DFT results

Compound; Space group; Case; Theory; Volume [Å3/atom]
SnPSe; Pnna; -1% biaxial strain in the (001) plane; rev-vdW-DF2; 27.2